DFT results

According to GGA-PBEsol, InZr3 (space group I4/mmm) has an electronic density of states near the Fermi level (within about 0.2 eV) of 0.939 states/eV per atom, a mean Fermi velocity ⟨vF⟩ of 3.124 10⁵ m/s, a direction-averaged Drude plasma frequency of 3.907 eV, a basal-plane Drude plasma energy ħω_p of 4.310 eV, a free-carrier plasma energy in the c direction of 2.939 eV and a bulk resistivity × MFP, directional mean of 12.25 10⁻¹⁶ Ω m².

According to BEEF-vdW, SrCaHg2Sn2 (space group P3m1) has an electronic density of states near the Fermi level (within about 0.2 eV) of 0.206 states/eV per atom.